Simulation summary

Calculations on the (010) surface of Cu3VO4 (space group Pmn21) with DFT (r2SCAN) yield a surface energy of 0.3 J m⁻².
With strained cells' stresses (r2SCAN), we obtain for Ir2HgZnIn4 (space group P42/m) (temperature: 600, bands: hse06, carriers: holes, doping: 19) a longitudinal modulus M passed to AMSET of 175 GPa.
Calculations on (NO)(PF6) (space group P212121, orthorhombic) with r2SCAN+rVV10 yield a total magnetic moment per atom of 0.0 Bohr magnetons per atom.
With r2SCAN+rVV10, we obtain for InAl4Bi2Sb3 (space group R3m, rhombohedral) a K_0 of 50 GPa.